1T-tin disulfide, +2% uniaxial deformation along [1-100], cell otherwise fixed by PBE+D3(BJ) => strain energy per atom 3.294 meV/atom, uniaxial stress (tension positive) 2.383 GPa
Zr3Ge3N8 (R3) by MACE-MPA-0 (machine-learned potential) => bulk modulus B_0 113 GPa
iron cobalt telluride FeCoTe2, two-dimensional (2D) nanosheet, biaxially strained in plane by +2.25% by r2SCAN meta-GGA (remark: doubtful) => WF 4.08 eV
Ga3P2Sb (P3m1) by r2SCAN meta-GGA => bulk modulus B_0 72 GPa
ReVS2Se2 (P3m1), at 1.5 GPa by PBE+D3(BJ) => average DOS within approximately ±0.2 eV of the Fermi level 0.872 states/eV per atom
barium aluminum zirconium oxide BaAl2ZrO6 (R32), at 12 gigapascals by DFT (PBE) => lattice parameter a 5.300 angstrom, unit cell dimension c 12.95 angstrom, ρ_calc 5.986 g/cm^3, average nearest-neighbor distance 1.978 angstrom, shortest bond length from Ba to its first coordination sphere 2.474 angstrom, longest Ba bond length in the first coordination shell 2.827 angstrom
SiAsI (P3m1) by DFT-LDA (remark: doubtful: it includes the strain energy of another functional's geometry) => enthalpy of formation -0.18 eV/atom
Sn4S5Te2Se, two-dimensional (2D) nanosheet by r2SCAN meta-GGA (remark: doubtful) => WF 5.28 eV
anatase titanium dioxide by LDA (VWN) => electron band mass 0.55 m_e; vs lab value: electron mass = 1 m_e (anatase, approximate)
barium lanthanum niobium oxide Ba2LaNbO6 (C2/m), (010) in-plane biaxial strain of -2.4% by DFT (PBEsol) => calculated minimum vertical band gap 3.202 eV
Mo2Fe intermetallic (Fmmm), [001] axis strained uniaxially by +2% by DFT (PBE) => average DOS within approximately ±0.2 eV of the Fermi level 0.695 states/eV per atom, mean carrier speed at the Fermi energy 5.247 10⁵ m/s, spin polarization around the Fermi energy 8.00 %, largest atomic spin magnetic moment 2.268 μ_B, strain energy per atom 3.938 meV/atom, uniaxial stress (tension positive) 4.694 GPa
cadmium lead oxide Cd3Pb5O8 (Imm2) by PBE+D3(BJ) (remark: doubtful) => directional harmonic mean hole mass ⟨1/m_h*⟩⁻¹ 2.548 m_e
MnFeNi2 (Pmmm) by DFT-LDA (remark: not the ground state) => calculated energy gap 0.00 eV
LuIn2GaO6 (R3) by DFT (PBE) => bulk modulus B_0 159 GPa
ZrMo2O8, sheet, +1% biaxial strain in its plane by DFT (PBE) => strain energy per atom 1.072 meV/atom, mean normal membrane stress (tension positive) 0.815 N/m
Ta2WMo2 intermetallic (I4mm), (001) in-plane biaxial strain of +0.75% by EAM (force field) => strain energy per atom 2.087 meV/atom, average in-plane stress (σ_xx + σ_yy)/2 (tensile > 0) 2.664 GPa